Calculated properties

PBEsol run on Na₈Se₃O [No. 221] (remark: doubtful: the cell and its end members may not have kept one structure) finished: energy of mixing from Na2Se and Na2O in the Fm-3m structure = 67.18 meV/atom
r2SCAN+D3(BJ) run on TiZr₂SSe₅ [No. 8], P = 1 GPa (remark: without LO-TO splitting) finished: highest zone-center phonon frequency = 321 cm⁻¹
MEAM (force field) run on NiFe₂Mn [No. 139] finished: volume = 11.8 Å³ per atom
r2SCAN+D3(BJ)+SOC run on Zn2Sn2AsBiSb2 [C2] finished: volume = 30.1 Å³ per atom